First-principles data

Formula  Symmetry  Method  a-axis lattice constant [Å]  Lattice parameter c [Å]  Crystallographic density Dx [g/cm3]  Nearest-neighbor distance averaged over all atoms [Å]  Shortest interatomic contact [Å]
Mg2CdZnO4  P3m1  DFT (LDA)  3.278  10.63  4.873  1.967  1.932